Calculated properties

Calculations on a Si vacancy defect paired with substitutional As on the Si site in low quartz (SiO₂) (lowest-energy structure taken separately for each charge) with DD-r²SCAN (remark: depends on the cell's size; the supercell may bias an open shell's anisotropy; not checked against measurements) yield a biaxial strain coefficient of the formation energy ((001) plane, tensile strain positive) in charge state +1, Fermi energy at the valence-band maximum of -47 meV/%, a rate of change of the formation energy with uniaxial-stress tensile strain along [100], q = +1, Fermi energy at the valence band edge, lowest value over orientations of -96 meV/% and a formation energy change per unit tensile strain under [100] uniaxial stress, highest value over orientations, q = +1, E_F at the valence band maximum of 32 meV/%.
With r²SCAN+rVV10, we obtain for Pca2₁ ZrO₂ with 12.5% Sc on cation sites, compensated by vacancies on 3.12% of O sites (uniform switching with polar-spacer interchange, (001) film, ε_biax = +2%, one quasirandom Zr₂₈Sc₄O₆₂ cell) (remark: the polar phase is strongly distorted) a volume per cation site (TS) of 34.76 Å^3 and a calculated VBM–CBM gap (at the transition state) of 4.17 eV.
With r²SCAN+rVV10, we obtain for layered hexagonal ZnO (layers constrained to be planar) doped with 4.17% Li on the cation sublattice and charge-compensated by 2.08% vacancies on the O sublattice (no applied stress, one SQS realization with cell contents Zn₄₆Li₂O₄₇) an average volume per cation of 22.35 Å^3 and a ratio of lattice constants c/a of 1.289.
Calculations on an O atom (bonded to 3 Ga; 3.14 Å from the defect) at interstitial H (charge +1; as a hydroxyl; nearest metals Ga at 2.3 Å, Ga at 2.4 Å, Zn at 2.5 Å, Zn at 2.6 Å and Ga at 3.1 Å) in amorphous oxide with a metal composition of In:Ga:Zn = 1:4:1 with DFT (r2SCAN) (remark: not checked against measurements; a learned potential made the glass; without the cell's charged background, about 0.2 eV higher per unit of positive charge; with the core hole its sign may differ) yield an initial-state oxygen 1s core-electron binding energy minus its mean value in the film without defects of 0.79 eV and an initial-state O 1s core-level binding energy shift relative to the same atom in the defect-free structure of 0.06 eV.
Calculations on the reaction HF + SiF₃(CF₃) → CHF₃ + SiF₄ in aqueous solution (purely implicit solvation in pure water, undissociated molecules at 1 M) with PBE0-D3(BJ)/SMD//B3LYP-D4 (remark: checked against only a few measurements; the continuum hydrates HF too weakly) yield a free energy of reaction ΔG_r (T = 25 °C) of -177.1 kJ/mol.
With r²SCAN+rVV10, we obtain for Al in place of Hf at the 180° domain wall on (010) in polar orthorhombic (Pca21) HfO2 (with the tetragonal pattern kept and the polar layers in register, at -2% biaxial strain across the polar axis, charge -1, defect at (0, 0, 0) of the non-polar parent's cell, one defect per 52 Å² of wall) a d_min(Al) at the lowest-energy domain-wall site of 1.81 Å, a Q_B(Al), lowest-energy site at the wall of 2.59 e, a shortest Al bond length in the preferred domain of 1.84 Å and a q_Bader(Al) in the preferred domain of 2.59 e.
With RPBE on rescaled rev-vdW-DF2 geometries, we obtain for outward N diffusion at Rh(100) (most weakly bound atom of a 5.2 atoms/nm² N adlayer (3 per cell), the rest remaining adsorbed, from its most stable site at a depth of 2.15–4.3 Å to its most stable subsurface site within 2.15 Å of the surface) (remark: not checked against measurements) an overall activation barrier E_a (not ZPE-corrected) of 1.05 eV.
Calculations on the band of the antisymmetric Ga-O stretch of OH bonded to Ga and W (mixed with the skeletal bend at W bonded to four F and three O; symmetric W-O stretch of OH bonded to Ga and W; one mode per cell) at the reacting site after the step O-WF5* + H2O → O-WF4(OH)* + HF (earlier: WF6 binds at O-H and loses F as HF) on amorphous InGaZnO4 with 6.9 OH per nm² (1.2 nm² cell) with rev-vdW-DF2 (remark: such values missed their lab check in r2SCAN+rVV10; one small patch, and a learned potential made the glass; the product may have lower forms) yield a harmonic frequency of 473 cm-1.
Calculations on an isolated Cr adatom on H-covered Ru(0001) (1 ML H, fcc sites) with RPBE (remark: the same calculation in r2SCAN+rVV10 missed its lab check on metal adatoms) yield an adatom binding energy relative to the free atom (negative = bound) of -1.888 eV.
Calculations on a C atom (in C4H9O; bonded to 3 H and C; one of 3 alike) of reacted tBuOH (split into C4H9O (on Zr) and H (on O)) on bare (1̄11) surface of monoclinic ZrO₂ (at a coverage of 0.75/nm²) with HSE06 ΔSCF on r²SCAN+rVV10 geometries (remark: its lab check passed, but had no case like this; other products may be lower) yield a C 1s binding energy (referenced to the vacuum level of the adsorbate-free surface, calibrated to one measured line) of 289.64 eV.
Calculations on vacancy-mediated In diffusion in WC in P6̄m2, no. 187 (on the C sublattice, in a pair with one C vacancy) with RPBE on r²SCAN geometries (remark: not checked against measurements) yield an impurity–vacancy binding energy (positive if attractive) of 0.52 eV.
Calculations on the ligand transfer F* + AlH(CH3)2 → H* + AlF(CH3)2, which hands H to a top Al atom (originally bonded to 3 O and 3 F) on fluorinated α-Al2O3(0001), with 15.3 F per nm² (1.37 nm² cell) with r²SCAN+rVV10 (remark: this method missed its lab check on barriers; a lower path may exist) yield an intrinsic activation energy (relative to the adsorbed reactant) of 1.64 eV, an E_TS relative to the separated reactants of 1.25 eV, a reverse activation energy from an intermediate of 1.48 eV and a maximum energy climb along the path through desorption, from any state to a later one of 1.64 eV.
Calculations on atomic C adsorbed on Si-terminated tetragonal MoSi₂(112) precovered with 9.7 CO per nm² (lateral cell area: 1.24 nm²) with rev-vdW-DF2 (remark: the surface itself rearranges; an adsorbed state may be short-lived; the layer has a lower arrangement that the search missed; may include a further rebuilding of the surface) yield a shortest C-Si distance (adsorbate C, surface Si) of 1.80 Å.
Calculations on decohesion at a (111) layer of tin atoms substituting for germanium in Ge in Fd3̄m, no. 227 (tin sheet concentration 1.79/nm², equivalent to 1 in every 4 primitive planar cells, neutral supercell, split at an interlayer distance of 2.46 Å) with DFT (r2SCAN) (remark: not checked against measurements) yield a change in unrelaxed cleavage energy per Sn atom with respect to the pristine crystal of -0.19 eV, a theoretical cohesive strength for rigid-block separation of 16.3 GPa and a relative change in peak traction with respect to the pure crystal of -2.8 %.
Calculations on substitutional Y on the Zr site in ordered Hf₀.₅Zr₀.₅O₂ in Pc, no. 7 (spin state with total moment 2 μB for defect charge +1 and 1 μB for defect charge 0) with DD-r²SCAN (remark: the same atoms are lower as another defect; the host also self-traps holes; from an extrapolated curve; such barriers missed their lab check, and real ones can be far lower) yield a ΔE_b for hole capture, q = 0 (classical, from potential energy curves along the configuration coordinate) of 0.02 eV and a nonradiative hole capture barrier in the Marcus approximation, charge state 0 before capture of 0.03 eV.
With RPBE, we obtain for Mn segregant at the Ta-terminated Ir(111)/WC-type TaN(0001) coincidence interface (1 solute per 1.02 nm², 16:13 surface unit cell match, twist angle 13.9°, TaN strain 2.7% and 2.7%) (remark: not checked against measurements; an idealized interface, with no sites tried inside the TaN) a solute segregation energy to the lowest-energy site from a substitutional site in bulk Ir (negative if bound) of 0.00 eV.
Calculations on substitutional In on the Hf site paired with substitutional Al on the Hf site in monoclinic HfO₂ in P2₁/c, no. 14 (charge -1, spin 1/2, about C1 symmetry, nucleus: Al with 6 O at 1.84 to 2.18 Å, part of the defect, 1.87 Å from the atom with the most spin) with r²SCAN on HSE06 geometries (remark: this charge is never the stable one) yield a ²⁷Al nuclear quadrupole coupling constant (NQCC) of -4.36 MHz and a Voronoi spin population of the atom of -0.005 electrons.
With PBEsol on rescaled r²SCAN geometries, we obtain for one He atom captured by the C monovacancy in TaC in Fm3̄m, no. 225 (remark: not checked against measurements) a log10 of the vacancy-to-host-atom ratio at which half of the helium is trapped at 100 °C of -30.5, a log10 of the vacancy-to-host-atom ratio at which half of the helium is trapped at 400 °C of -17.6 and a log10 of the vacancy-to-host-atom ratio at which half of the helium is trapped at 800 °C of -11.6.
Calculations on a Ga atom (bonded to 4 O; 3.55 Å from the defect) at an O vacancy (charge 0; the missing O was bonded to 3 Ga; nearest metals Ga at 1.5 Å, In at 2.2 Å, Ga at 2.8 Å, Ga at 2.9 Å and Ga at 3.4 Å) in a-InGaO (In:Ga = 1:2) with DFT (r2SCAN) (remark: not checked against measurements; a learned potential made the glass; with the core hole its sign may differ) yield an initial-state gallium 1s core-electron binding energy minus its mean value in the film without defects of 0.16 eV and an initial-state Ga 1s core-level binding energy shift relative to the same atom in the defect-free structure of 0.02 eV.
Calculations on gaseous TiH2Cl (name: chlorodihydridotitanium) with binary-encounter-Bethe (BEB) theory on G0W0 levels//ωB97X-D3(BJ) (remark: not checked against measurements) yield a total electron-impact ionization cross section Q_ion(10 eV) of 0.0267 Å², a total electron-impact ionization cross section Q_ion(12 eV) of 0.253 Å², a total electron-impact ionization cross section Q_ion(15 eV) of 1.61 Å², a total electron-impact ionization cross section Q_ion(20 eV) of 3.71 Å², a total electron-impact ionization cross section Q_ion(30 eV) of 6.20 Å² and a total electron-impact ionization cross section Q_ion(50 eV) of 7.95 Å².
Calculations on migration of the Nb vacancy in NbSi₂ in P6₂22, no. 180 (matrix self-diffusion) with DFT (r2SCAN) (remark: not checked against measurements; an upper bound; activation energies built on it missed their lab check) yield an energy barrier for migration parallel to [001] of 4.72 eV and an upper limit on the migration energy for diffusion in all three dimensions of 5.02 eV.
Calculations on O on C's site next to S on C's site in 4H-SiC in P63mc (4H polytype, charge +2, on the C site with 4 Si at 1.89 Å, atom: S with 4 Si at 2.17 to 2.46 Å and 1 O at 2.75 Å, part of the defect) with PBEsol ΔSCF on r²SCAN geometries (remark: such values missed their lab check, which had only other elements) yield a S 2p core-level shift with respect to S_C in the +2 charge state of -0.49 eV.
Calculations on substitutional S on the N site paired with substitutional Ge on the Al site in 2H-AlN (charge -1, spin 1/2, about Cs symmetry, nucleus: Al with 4 N at 1.86 to 1.91 Å, 3.18 Å from the atom with the most spin, mean of 2 alike) with hybrid DFT (HSE06) yield a ²⁷Al nuclear quadrupole coupling constant (NQCC) of -3.35 MHz, an asymmetry parameter η of 0.42, a Voronoi spin population of the atom of 0.006 electrons, a s contribution to the site's PAW-sphere spin magnetisation of 0.001 electrons, an atomic p spin population ρ_p (PAW sphere) of 0.001 electrons and a d-orbital spin population in the atom's PAW sphere of 0.001 electrons.
With DFT (r2SCAN), we obtain for Co-for-Si substitution at the (131) twin interface in TiSi₂ with the C54 structure (on the Si site 1.0 Å from the boundary plane, 1 solute atom per 0.73 nm², a < b < c setting) (remark: not checked against measurements) a segregation energy relative to a substitutional site in bulk TiSi₂ (negative = favorable segregation) of -0.70 eV.